First-principles data

r²SCAN predicts that YLu in P-6m2 (3 + 3 superlattice) has a DOS near E_F (about ±0.4 eV) of 1.552 states/eV per atom.